First-principles data

[LAK on r2SCAN geometries] InGaZnO4 (amorphous, low density, 5.24 g/cm³), O atom (bonded to 1 In, 1 Ga and 1 Zn at 1.84 to 2.05 Å), quenched, defect-free, sample ID 7 (remark: such values missed their lab check; a learned potential made the glass): quadrupole coupling C_Q of ¹⁷O = 4.47 MHz
[PBE0-D3(BJ)//ωB97X-D3(BJ)] the gas-phase dissociative electron attachment e⁻ + CF3O → CF3⁻ + O, parent molecule: trifluoromethoxy radical (remark: not checked against measurements): thermochemical threshold energy at 0 K = 2.67 eV
[PBEsol ΔSCF on r2SCAN+rVV10 geometries] amorphous Al2O3 surface at a coverage of 7.2 OH per nm², N atom (bonded to 2 H and C, and to Al of the surface) of intact adsorbed aniline, 0.90 nm⁻² coverage (remark: not checked against measurements; one small patch, and a learned potential made the glass; the surface is metastable, as it has a lower form): core-level N 1s binding-energy shift (relative to N bonded to 2 H and C in gaseous aniline) = 0.80 eV
[harmonic transition-state theory on r2SCAN+rVV10//rev-vdW-DF2] reaction Ti(CH3CH(CH3)O)4* → Ti(CH3CH(CH3)O)3* + CH3CH(CH3)O* on N/Ti-terminated TiN(100) (remark: the same calculation in rev-vdW-DF2 missed its lab check on barriers): log10 of the forward rate constant in s⁻¹ (200 °C) = -4.4, log10 of the forward rate constant in s⁻¹ (300 °C) = -1.2, log10 of the forward rate constant in s⁻¹ (400 °C) = 1.0, log10 of the backward rate constant in s⁻¹ (300 °C, per site at unit coverages) = 8.6, log10 of the reaction probability per collision from the gas (300 °C) = 0.0
[harmonic transition-state theory on r2SCAN+rVV10//rev-vdW-DF2] H-elimination step SiH2OCH(CH2N(CH3)2)(CH3)(ad) → SiHOCH(CH2N(CH3)2)(CH3)(ad) + H(ad) on the Ni termination of δ-Ni2Si(100) (axis convention b < a < c) (remark: the same calculation in rev-vdW-DF2 missed its lab check on barriers): log10 of the forward rate constant in s⁻¹ (200 °C) = 9.4, log10 of the forward rate constant in s⁻¹ (300 °C) = 10.2, log10 of the forward rate constant in s⁻¹ (400 °C) = 10.8, log10 of the backward rate constant in s⁻¹ (300 °C, per site at unit coverages) = 13.1
[CCSD(T)//ωB97X-D3(BJ)] the gas-phase dissociation SiCl2(OMe) → SiCl(OMe) + Cl (remark: not checked against measurements): bond dissociation energy at 0 K = 2.63 eV
[HSE06 ΔSCF on r2SCAN+rVV10 geometries] bare monoclinic HfO2(001), surface Hf atom (bonded to 6 O; 0.8 Å below the adsorbate-free surface's top heavy atom) beside intact adsorbed acetic acid, coverage 0.95 per nm² (remark: its lab check passed, but had no case like this; the surface is metastable, as it has a lower form; at best metastable, as a reacted form is lower; a bond of the surface opens; less sure for a transition metal in a compound): core-level Hf 4f7/2 binding-energy shift (relative to the substrate's own line) = 0.18 eV
[PBE0-D3(BJ)//ωB97X-D3(BJ)] gas-phase dissociative attachment (e + Ir(CO)4 → CO + Ir(CO)3⁻) (remark: not checked against measurements): thermochemical threshold energy at 0 K = -1.01 eV